Calculated properties

- thermal ALD of Mo on Mo(110) from Mo(CH2CHCH2)4, then (CH3)2NNH2, doses: 10 Pa for 2 s then 100 Pa for 10 s, with 5 s purges: a mean-field microkinetic model on r2SCAN+rVV10//rev-vdW-DF2 (worse than guessing on published processes) (remark: this model missed its lab check; the precursor already loosens a ligand as it lands; the model has no sink for the precursor's carbon, so any that stays limits growth; saturation is unsure, as dense layers rebuild the surface; no growth of Mo, with solid C favoured; that may be false, as this functional puts deposition too far uphill) net growth per cycle (GPC) of Mo at 100 °C 0.00 atoms/nm², net growth per cycle (GPC) of Mo at 300 °C 0.00 atoms/nm², net growth per cycle (GPC) of Mo at 400 °C 0.00 atoms/nm²